Task: estimate the r²SCAN result for Mg2Nb11Ga39O4 in Cmmm.
Answer: formation energy -0.45 eV/atom

Q: What does r²SCAN give for the (0001) surface of hexagonal KNb12C8Se8 in P63/mmc?
A: The surface energy is 0.19 J/m2.

Q: What does r2SCAN+rVV10 give for monoclinic CsSc3Zr4N8 in P2/m?
A: The magnetic moment is 0.00 μB/atom.

Task: estimate the r2SCAN+rVV10 result for trigonal Ag3ScSb2S6 in P-31c.
Answer: density 4.45 g/cm³ and cohesive energy 3.73 eV/atom

Q: What does HSE06 give for La4Ga2O9 cuspidine?
A: The calculated band gap is 5.33 eV.

Task: estimate the RPBE result for the (01-14) surface of La2Nd4SiTe5 in P-3m1.
Answer: adsorption energy of H by RPBE -0.22 eV

Task: estimate the DD-RSH-CAM with spin-orbit coupling result for trigonal thorium ditelluride in P-3m1.
Answer: calculated band gap 1.77 eV

Task: estimate the r2SCAN+rVV10 result for Sc2TeO6 in P321.
Answer: electrons' distance to the next band at their edge 0.37 eV, holes' least distance to the next band, among the states near their edge 0.00 eV, hole mass in the lightest direction 9.85 mₑ, hole mass in the heaviest direction 11.75 mₑ, distance from the holes' edge to the other spin's 0.00 eV and holes' distance to the next band at their edge 0.14 eV

Task: estimate the r²SCAN result for the (331) surface of cubic gadolinium zirconate in Fd-3m.
Answer: surface energy 1.23 J/m2

Q: What does r²SCAN give for the (010) surface of CaTiN2 in Cmc21 (remark: on (010), with the saddle 0.12 eV below the gas)?
A: The barrier to splitting gaseous H2 in r2SCAN is 0 eV.

Task: estimate the r²SCAN result for orthorhombic potassium thiocyanate.
Answer: formation energy -0.53 eV/atom
In the lab, it shows a formation enthalpy of -0.5187 eV/atom (298 K).

Q: What does r²SCAN give for Ti3Rh2AgAu in Cmmm (remark: the magnetic order is undecided)?
A: The magnetic moment is 0.23 μB/atom.

Q: What does DD-r2SCANH with spin-orbit coupling give for hexagonal Ba3Hf3O6(BO3)2 in P-62m?
A: The calculated band gap is 6.45 eV.

Task: estimate the r²SCAN result for interstitial O in Rb2Ba22Si8O39 in P4/m (remark: may include the filling of a band).
Answer: binding energy of one added O atom 0.20 eV

Task: estimate the r²SCAN result for orthorhombic LiRh3Ga2 in Cmmm.
Answer: magnetic moment 0.00 μB/atom

Task: estimate the r2SCAN+rVV10 result for Cs3RbHfO4 in Ima2.
Answer: volume 27.6 Å³/atom